{"compound": "α-cristobalite SiO₂(101) at a hydroxyl coverage of 4.9 nm⁻² (one OH per silanol Si)", "system": "reaction O-SiH2(NHtBu)* + HCOOH → O-SiH2(O2CH)* + tBuNH2 (co-reactant's ligand exchange; following O-H* + SiH2(NHtBu)2 → O-SiH2(NHtBu)* + tBuNH2; the grafted Si is bonded to one O of the surface), A_cell = 1.63 nm²", "method": "r2SCAN+rVV10", "remark": "the saddle covers only a later part of the step; charges from the smooth valence density", "Bader charge of the reacting Si atom at the transition state [e]": 2.93, "Bader charge of the reacting N atom at the transition state [e]": -1.45, "Bader charge of the reacting H atom at the transition state [e]": 0.55}
{"compound": "distorted, bare (100) slab of cubic TaN", "system": "W atom (bonded to 5 Cl, and to N and 2 Ta of the surface) of intact adsorbed WCl5, 0.65 nm⁻² coverage", "method": "PBEsol ΔSCF on r2SCAN+rVV10 geometries", "remark": "not checked against measurements; the thin slab distorts; the surface is metastable, as it has a lower form; the slab is probably too thin, so it may be 0.4 eV off; less sure for a transition metal in a compound", "core-level W 4f7/2 binding-energy shift (relative to W bonded to 6 F in gaseous WF6, after adding the adsorbate-free surface's work function) [eV]": -9.71}
{"compound": "gas-phase ligand exchange Hf(N(CH3)2)3Cp + Zn(C2H5)2 → Hf(N(CH3)2)2(C2H5)Cp + Zn(N(CH3)2)(C2H5)", "method": "ωB97X-D3(BJ)", "reaction entropy at 298 K and 1 bar [J/(mol K)]": 6.1, "zero-point contribution to the reaction enthalpy [kJ/mol]": -0.2}
{"compound": "Ga-O bond breaking by H₃PO₄(aq) in Ga₂O₃ modeled as a GaF₂(H₂O)-OGa(OH)₂(H₂O) cluster", "system": "with 3 extra explicit water molecules and 1 M etchant, route where the new group first attaches to the metal", "method": "LC-ωPBE-D3(BJ)/SMD//B3LYP-D4", "remark": "this method missed its lab check; the change with temperature is unreliable; the metal has fewer neighbors than in many solids, so may react far more easily than its film; the metal may hold too few waters; ωB97M-V's barriers on metals are below measured ones; forms with a further bridge, which can be much lower, were left out", "log10 of the Eyring rate per bond in s⁻¹ (80 °C, 1 mol/L of etchant)": 7.9, "log10 of the Eyring rate per bond in s⁻¹ (160 °C, 1 mol/L of etchant)": 8.7}
{"compound": "hydroxylated monoclinic HfO₂(1̄11) slab carrying 2.3 bridging and 2.3 terminal OH groups per square nanometer", "system": "band of the Mo-O stretch of O bonded to two Hf and Mo (mixed with the symmetric Hf-O stretch of O bonded to two Hf and Mo; one mode per cell) at the reacting site before the step O-MoF5* + H2O → O-MoF4(OH)* + HF (earlier: MoF6 binds at O-H and loses F as HF), 1.3 nm² per periodic cell", "method": "rev-vdW-DF2", "remark": "not checked against measurements; other bonds also changed, which the equation doesn't show", "infrared intensity (per cell, field normal to the surface) [km/mol]": 150}
{"compound": "a single Sn adatom at a close-packed step of Mo(110)", "method": "transition-state theory on RPBE with r2SCAN+rVV10's prefactor", "remark": "the same calculation in r2SCAN+rVV10 missed its lab check on barriers", "rate per path of descending the step by a hop (25 °C) [s⁻¹]": 1.3, "rate per path of descending the step by a hop (100 °C) [s⁻¹]": 350, "rate per path of descending the step by a hop (250 °C) [s⁻¹]": 220000, "rate per path of descending the step by a hop (400 °C) [s⁻¹]": 7.7e+06}
{"compound": "the aqueous cleavage of the Hf-O bond of Hf(OH)3-OZr(OH)3 (a cluster model of doped or mixed HfO2) by HF2⁻", "system": "3 further explicit waters, etchant at 1 mol/L, a path on which the metal first binds the new group", "method": "r2SCAN-D4/SMD//B3LYP-D4", "remark": "this method missed its lab check; the metal has fewer neighbors than in many solids, so may react far more easily than its film; the metal may hold too few waters; ωB97M-V's barriers on metals are below measured ones; forms with a further bridge, which can be much lower, were left out", "Gibbs energy barrier at 25 °C (largest rise from the reactants or any minimum reached first) [kJ/mol]": 48.8, "log10 of the Eyring rate per bond in s⁻¹ (25 °C, 1 mol/L of etchant)": 4.2}
{"compound": "MFM capacitor at V = 0 (film: Pca21 HfO₂ (001), both electrodes: TiN (111) with Ti termination)", "system": "8 cation planes thick, rock-salt TiN strained to fit the film, abrupt single-domain model, polarization counted from cubic fluorite, with 1/2 O removed and 1/2 N added for each outermost cation at its top interface, polarized toward the top interface", "method": "RPBE on r2SCAN+rVV10 geometries", "remark": "not checked against measurements; includes any change in the interface's reconstruction", "energy change from the stoichiometric interface (relative to O2 and N2 at 0 K, uncorrected) [eV per O replaced]": 1.91}
{"compound": "clean Ir(111)", "system": "band of the C-H stretch of CH bonded to two C and Ir (the lower in wavenumber of 2 such; one mode per cell) at the reacting site before the step C5H5* + H* → CpH (earlier: CpH dissociates at a bond to H), 1.0 nm² per periodic cell", "method": "r2SCAN+rVV10", "remark": "not checked against measurements", "infrared intensity (per cell, field normal to the surface) [km/mol]": 0.7}
{"compound": "monoclinic InGaZnO₄", "space_group": "P2/m", "system": "Si_Ga-V_Ga associate, cation-ordered cell, M = 1 μB at charge +1, M = 0 μB at charge 0", "method": "DD-r2SCAN + one-dimensional multiphonon theory with HSE06 coupling", "remark": "one charge is never the lowest (negative U); from an extrapolated curve; such values missed their lab check badly, and real capture can be far faster", "direct multiphonon capture cross-section at 300 K (hole capture at charge 0) [cm²]": 2e-16}
{"compound": "amorphous indium-zinc oxide (2:1 In:Zn)", "system": "O atom (bonded to 3 In and 1 Zn; 3.45 Å from the defect) at an O vacancy (charge +2; the missing O was bonded to 4 In and 1 Zn; nearest metals Zn at 2.3 Å, In at 2.4 Å, In at 2.4 Å, In at 2.5 Å and In at 2.8 Å)", "method": "r2SCAN meta-GGA", "remark": "such values missed their lab check; a learned potential made the glass; includes a lasting rearrangement of the glass", "quadrupole coupling C_Q of ¹⁷O [MHz]": 5.34, "field-gradient asymmetry η": 0.30}
{"compound": "Si-I", "system": "Sn_Si-Niᵢ associate, net spin moment: 1 μB for charge +1, 0 μB for charge 0", "method": "HISS", "remark": "the pair isn't bound at some charges; such values missed their lab check", "emission width at 0 K (electron capture at charge +1) [eV]": 0.12, "emission width at 0 K (hole capture at charge 0) [eV]": 0.13}
{"compound": "Ge-doped InAlP₂ (P4̅m2), 3.12% Ge_P, 6.8×10²⁰ cm⁻³", "system": "ordered alloy phase, periodic dopants in the neutral charge state, undoped r2SCAN lattice vectors, spin-orbit effects omitted", "method": "LAK on r2SCAN geometries", "remark": "not checked against measurements", "energy of the conduction valley at 0.21 of the way from Γ to Z relative to the band edge (undoped host) [eV]": 0.137, "change on doping in the energy of the conduction valley at 0.21 of the way from Γ to Z relative to the band edge [eV]": -0.001, "energy of the conduction valley at R relative to the band edge (undoped host) [eV]": 0.323, "change on doping in the energy of the conduction valley at R relative to the band edge [eV]": -0.002}
{"compound": "MoCl₅(ads) on clean Ni(111)", "system": "molecular adsorbate, areal density 1.20 nm⁻²", "method": "rev-vdW-DF2", "remark": "the same calculation in r2SCAN+rVV10 missed its lab check", "adsorption energy (negative if bound) [eV]": -3.92}
{"compound": "3C-SiC", "space_group": "F4̄3m", "system": "Rh_Si, net spin moment: 0 μB for charge +1, 1 μB for charge 0", "method": "HISS", "remark": "the carrier changes its orbital on the way; from an extrapolated curve; such barriers missed their lab check, and real ones can be far lower", "classical capture barrier from the configuration-coordinate curves (electron capture at charge +1) [eV]": 0.18}
{"compound": "gas-phase protolysis Ru(C2H5)Cp(CO)2 + PH3 → Ru(PH2)Cp(CO)2 + C2H6", "method": "PBE0-D3(BJ)//ωB97X-D3(BJ)", "remark": "the same calculation in ωB97M-V missed its lab check on activation energies; part of the path wasn't followed, so the barrier may be higher", "activation enthalpy at 298 K (from separated reactants, singlet path) [kJ/mol]": 171.5}